Calculated properties

We ran HSE06 + one-dimensional multiphonon theory on an Au-on-Ga substitution in zincblende gallium(III) arsenide (No. 216) (net spin 1 μB at charge -1 and 0 μB at charge -2) (remark: from an extrapolated curve; other routes probably dominate; such values missed their lab check badly, and real capture can be far faster) and found that its direct multiphonon hole capture cross-section at room temperature, charge state -2 is 4.3e-23 cm², its direct multiphonon hole capture cross-section at 450 K, charge state -2 is 8.3e-21 cm², its C_p (300 K, direct multiphonon capture, defect charge q = -2 before capture) is 6.6e-16 cm³/s and its activation energy of the hole capture cross section near 300 K for charge state -2 is 0.34 eV.

We ran r2SCAN on moly disilicide (MoSi2) (No. 180) (C40 structure, in shear on (0001) along [-12-10], other stresses relaxed) (remark: treated as a metal, though r2SCAN gives it a small gap) and found that its stored elastic energy under 1.4% shear deformation is 1.3 meV atom⁻¹, its stored elastic energy under 3.5% shear deformation is 8.0 meV atom⁻¹, its stored elastic energy under 7% shear deformation is 31.7 meV atom⁻¹, its stored elastic energy under 10.5% shear deformation is 70.5 meV atom⁻¹, its stored elastic energy under 14% shear deformation is 123.5 meV atom⁻¹ and its stored elastic energy under 17.5% shear deformation is 189.0 meV atom⁻¹.

We ran r2SCAN on N/F anion-codoped Pca21 ZrO2, N on 1.56% and F on 1.56% of the anion sublattice (stress-free, Zr32O62NF cell, uniform polarization reversal with the polar and spacer layers swapping roles) (remark: the same calculation in r2SCAN+rVV10 missed its lab check; real films switch at far lower fields) and found that its intrinsic E_c from the steepest slope of the path (forward) is 11.1 MV/cm and its intrinsic coercive field for backward switching, from the steepest slope of the energy path is 7.7 MV/cm.

We ran r2SCAN on manganese-doped 4H-SiC (P6_3mc) containing 1.3×10²¹ cm⁻³ of substitutional Mn_Si (2.78% of that sublattice) (periodic array of neutral dopants, site beside 4 C (quasi-cubic), at the undoped r2SCAN lattice, site symmetry 3m, no spin-orbit coupling) (remark: not checked against measurements; another form is close in energy, and other methods may prefer it) and found that its calculated mean energy of the second-lowest majority-spin Mn d gap level relative to the VBM is 1.59 eV, its calculated bottom of the second-lowest majority-spin Mn d level in the gap (above the valence band edge) is 1.51 eV, its calculated top of the second-lowest majority-spin Mn d level in the gap (above the valence band edge) is 1.67 eV, its second-lowest majority-spin Mn-d gap level occupancy is 0.0 % and its share on Mn of the second-lowest majority-spin Mn d level in the gap is 50 %.

We ran rev-vdW-DF2 on the reaction AlH2(iPr-amd)* → AlH2* + iPr-amd* on Al-terminated Ni2Al3(10-11) (iPr-amd: N,N'-diisopropylacetamidinate) and found that its Al–N distance in the transition state, breaking bond is 2.68 Å, its absolute value of the transition-state imaginary frequency, frozen slab is 73 cm-1, its net atomic Bader charges summed over the adsorbate in the transition state is -0.89 e and its ZPE correction to E_a,fwd is 0.03 eV.

When a free-standing (101) film of 5 cation layers cut from non-polar orthorhombic (Pbcn) ZrO2 (indexed on a 5.0 × 5.6 × 5.2 Å cell, bare) is calculated with HSE06 on r2SCAN+rVV10 geometries (remark: not checked against measurements; the Pbcn crystal isn't quite a minimum; it may have no barrier to the lower form; only metastable; the k-mesh can miss a band edge), the electron affinity from the bulk band edge for the surface with the higher vacuum level is 1.08 eV and the electron affinity from the bulk CBM at the surface with the lower vacuum level is 0.67 eV.

When an H atom (neighbours Zn at 1.62 Å (which has 3 O), In at 1.97 Å (6 O); nearest O at 2.52 and 2.67 Å) at an O vacancy holding one H (charge 0; as H on metal; the missing O was bonded to 2 In and 2 Zn; nearest metals In at 2.0 Å, Zn at 2.1 Å, Zn at 2.3 Å, In at 2.6 Å and Zn at 2.7 Å) in amorphous indium zinc oxide with an atomic In:Zn ratio of 1:3 is calculated with r2SCAN (remark: not checked against measurements; a learned potential made the glass; it may ionize in a larger cell; this form is never the stable one in HSE06), the isotropic hyperfine constant A_iso of ¹H is 14.7 MHz, the ¹H hyperfine coupling tensor principal component (smallest in magnitude) is 13.8 MHz, the A_mid(¹H) (hyperfine principal value of intermediate magnitude) is 14.3 MHz and the largest-magnitude principal value of the ¹H hyperfine tensor is 16.1 MHz.

We ran ωB97M-V//ωB97X-D3(BJ) on the gas-phase dissociative ionization e⁻ + Zr(GeH3)(NMe2)3 → Zr(GeH3)(NMe2)2 + NMe2⁺ (rearranged) + 2 e⁻ (remark: not checked against measurements) and found that its reaction threshold energy from thermochemistry at 0 K is 9.80 eV.

When an uncharged 180° domain wall in NbOI2-type TiOI2 monolayer (started between two chains, two walls per 4 cells) is calculated with PBEsol (remark: not checked against measurements; the wall may be at a saddle, and functionals differ widely), the domain wall energy (negative if stripe domains are favored) is 0.66 meV/Å, the wall width from the steepest gradient between rows is 3.9 Å and the maximum polar displacement between domain walls normalized to the single-domain value is 1.

We ran optB86b-vdW on r2SCAN geometries on vacancy-mediated Ru diffusion in rhodium aluminide (RhAl) (No. 221) (on Rh's site, paired with a vacancy of Rh, rich limits set by the pure elements or spontaneous vacancies, ignoring other compounds) (remark: the same calculation in r2SCAN missed its lab check; diffusion in real samples may be far faster) and found that its activation energy for diffusion including vacancy formation in the rhodium-rich limit is 5.66 eV and its activation energy for diffusion including vacancy formation in the aluminum-rich limit is 3.93 eV.

When the aqueous cleavage of the Si-C bond of Si(OH)2F-CH2SiH3 (a cluster model of SiC or SiCO) by OH⁻ with N(CH3)4⁺ (3 further explicit waters, etchant at 1 mol/L, its parts already together, associative path) is calculated with ωB97M-V/SMD//B3LYP-D4 (remark: this method missed its lab check), the gas-phase electronic term ΔE‡_gas of the Gibbs energy of activation at 25 °C is 92.1 kJ mol⁻¹, the continuum solvation contribution to the Gibbs energy of activation at 25 °C is 22.5 kJ mol⁻¹, the contribution of the zero-point energy change to the free energy of activation at 25 °C is -5.3 kJ mol⁻¹, the thermal enthalpy contribution to the Gibbs free energy of activation at 25 °C is -3.0 kJ mol⁻¹ and the ΔG‡ − ΔH‡ at 25 °C (entropic term, −TΔS‡) is 8.2 kJ mol⁻¹.

When cuprous iodide (CuI) (No. 216) (in shear on (111) along [11-2], other stresses relaxed) is calculated with r2SCAN, the Cu-I bond length (most elongated bond of this type) under a shear strain of 17.5% is 2.625 Å, the Cu-I bond length (most elongated bond of this type) under a shear strain of 21% is 2.633 Å, the Cu-I bond length (most elongated bond of this type) under a shear strain of 24.5% is 2.643 Å, the Cu-I bond length (most elongated bond of this type) under a shear strain of 28% is 2.655 Å, the Cu-I bond length (most elongated bond of this type) under a shear strain of 31.5% is 2.669 Å and the Cu-I bond length (most elongated bond of this type) under a shear strain of 35% is 2.685 Å.

When polar orthorhombic (Pca21) ZrO2 with La on 12.5% of the cation sites and W on 6.25% of the cation sites (stress-free, one quasi-random Zr26La4W2O64 cell, uniform polarization reversal with oxygen crossing the cation planes, through Pbcm) is calculated with HSE06 on r2SCAN+rVV10 geometries (remark: not checked against measurements), the ferroelectric switching barrier is 170.9 meV per formula unit.

We ran PBEsol ΔSCF on r2SCAN geometries on a vacancy–S defect pair (V_C–S_C) in 4H-carborundum (4H polytype, charge +2, on the C site with 4 Si at 1.89 Å and the C site with 4 Si at 1.88 to 1.90 Å, atom: C with 4 Si at 1.88 to 1.94 Å, 3.0 Å from the defect) (remark: such values missed their lab check) and found that its C 1s binding energy shift with respect to the corresponding site in the pristine bulk is 0.91 eV and its ΔE_B(C 1s) relative to the perfect-crystal C site average is 0.93 eV.

We ran r2SCAN+rVV10 on rev-vdW-DF2 geometries on an ordered monolayer of the carboxylic acid C5H10O2 (R-COOH → RCOO* + H*, R = butyl, H* on a surface anion) on bare rutile TiO2(110) (remark: not checked against measurements; sensitive to the slab's thickness; a small difference, which magnifies errors; at one density or more, not every molecule is bonded to the surface; at one density or more, protons moved, so the layer isn't quite the equation's product) and found that its energy change per molecule added on taking the packing density from 3.49 to 5.23 per nm² (negative if energy is released) is -1.0 eV.

We ran rev-vdW-DF2 on the reaction CH2* → CH* + H* on Al-terminated NiAl(100) (remark: not checked against measurements) and found that its reaction energy with each species adsorbed separately is 0.05 eV.